Simulation summary

## acetic acid adsorbed on bare Ge(111), with adatoms and rest atoms (2×2), 0.60 intact molecules per nm²
r2SCAN+rVV10 results
remark: at best metastable, as a reacted form is lower in r2SCAN+rVV10
deformation energy of the surface: 0.01 eV
deformation energy of the adsorbate: 0.02 eV
interaction energy of the deformed adsorbate and surface: -0.51 eV
nonlocal dispersion term of the adsorption energy: -0.22 eV

## Ru(EtCp)2 adsorbed on amorphous HfO2 with 6.7 F per nm², 0.84 intact molecules per nm²
r2SCAN+rVV10 results
remark: one small patch, and a learned potential made the glass; the surface is metastable, as it has a lower form
deformation energy of the surface: 0.12 eV
deformation energy of the adsorbate: 0.10 eV
interaction energy of the deformed adsorbate and surface: -1.63 eV
nonlocal dispersion term of the adsorption energy: -0.85 eV

## SiH(NMe2)3 adsorbed on bare hexagonal La2O3(0001), 0.83 intact molecules per nm²
r2SCAN+rVV10 results
deformation energy of the surface: 0.96 eV
deformation energy of the adsorbate: 3.62 eV
interaction energy of the deformed adsorbate and surface: -5.93 eV
nonlocal dispersion term of the adsorption energy: -0.76 eV

## SiMe3(NMe2) adsorbed on graphite(0001), 0.77 intact molecules per nm²
r2SCAN+rVV10 results
deformation energy of the surface: 0.00 eV
deformation energy of the adsorbate: 0.01 eV
interaction energy of the deformed adsorbate and surface: -0.61 eV
nonlocal dispersion term of the adsorption energy: -0.44 eV

## Ta(NMe2)5 adsorbed on fluorinated wurtzite ZnO(10-10), with 11.9 F per nm², coverage 0.50 per nm², intact
r2SCAN+rVV10 results
remark: the gap nearly closes, so it's sensitive to the cell and method; the surface is metastable, as it has a lower form; a bond of the surface opens
deformation energy of the surface: 1.33 eV
deformation energy of the adsorbate: 1.11 eV
interaction energy of the deformed adsorbate and surface: -4.67 eV
nonlocal dispersion term of the adsorption energy: -0.84 eV

## Zr(NMe2)4 adsorbed on bare GaN(10-10), 0.55 intact molecules per nm²
r2SCAN+rVV10 results
remark: partly dissociated, with a bond stretched by over 18%
deformation energy of the surface: 1.77 eV
deformation energy of the adsorbate: 4.75 eV
interaction energy of the deformed adsorbate and surface: -11.46 eV
nonlocal dispersion term of the adsorption energy: -1.18 eV

## hexafluoroacetylacetone (enol) adsorbed on a free monolayer of WS2, coverage 0.72 per nm², intact
r2SCAN+rVV10 results
deformation energy of the surface: 0.00 eV
deformation energy of the adsorbate: 0.02 eV
interaction energy of the deformed adsorbate and surface: -0.60 eV
nonlocal dispersion term of the adsorption energy: -0.46 eV

## W(CO)6 adsorbed on hydroxylated bixbyite In2O3(111), with 3.4 bridging OH per nm², coverage 0.56 per nm², intact
r2SCAN+rVV10 results
remark: a bond of the surface opens
deformation energy of the surface: 4.01 eV
deformation energy of the adsorbate: 3.12 eV
interaction energy of the deformed adsorbate and surface: -8.10 eV
nonlocal dispersion term of the adsorption energy: -0.58 eV

## Ru(η5-C5H5)2 adsorbed on clean Ru(101̄0), 1.09 intact molecules per nm²
r2SCAN+rVV10 results
remark: at best metastable, as a reacted form is lower in r2SCAN+rVV10
deformation energy of the surface: 0.07 eV
deformation energy of the adsorbate: 0.22 eV
interaction energy of the deformed adsorbate and surface: -1.84 eV
nonlocal dispersion term of the adsorption energy: -0.72 eV

## AlEt3 adsorbed on α-cristobalite SiO2(101) with 4.9 F per nm², 0.61 intact molecules per nm²
r2SCAN+rVV10 results
deformation energy of the surface: 0.04 eV
deformation energy of the adsorbate: 0.07 eV
interaction energy of the deformed adsorbate and surface: -0.80 eV
nonlocal dispersion term of the adsorption energy: -0.38 eV

## aniline adsorbed on clean Ni(100), 1.04 intact molecules per nm²
r2SCAN+rVV10 results
deformation energy of the surface: 0.24 eV
deformation energy of the adsorbate: 1.03 eV
interaction energy of the deformed adsorbate and surface: -4.46 eV
nonlocal dispersion term of the adsorption energy: -0.75 eV